With RPBE, we obtain for Ni substituting for W at the (112)[1-10] symmetric tilt grain boundary in C11b WSi2 (one solute atom per 0.82 nm²) (remark: not checked against measurements) a segregation energy at the most stable site, relative to a substitutional site in bulk WSi₂ (negative = favorable segregation) of -0.45 eV.